Simulation summary

| Crystal | System | Functional | Attractive force drawing MoBr2 back to the surface after 21.74 fs [eV/Å] | Attractive force drawing MoBr2 back to the surface after 43.38 fs [eV/Å] | Attractive force drawing MoBr2 back to the surface after 67.98 fs [eV/Å] | Attractive force drawing MoBr2 back to the surface after 95.99 fs [eV/Å] | Attractive force drawing MoBr2 back to the surface after 130.53 fs [eV/Å] | Attractive force drawing MoBr2 back to the surface after 178.53 fs [eV/Å] |
|---|---|---|---|---|---|---|---|---|
| Br-modified Mo(110) (7.2 Br nm⁻² added to the bare surface) | recoil ejection of MoBr2 from the surface, kick along the outward normal to the group MoBr2 as a whole with ligands that it shared with its neighbours, which has 10 Mo-Mo and 4 Br-Mo bonds to the surface and whose Mo lies 2.08 Å below the highest atom, 0.84 nm² cell at 0 K, one trajectory after a recoil of 9.642 eV | r2SCAN molecular dynamics | 3.41 | 4.25 | 3.09 | 2.67 | 2.18 | 1.56 |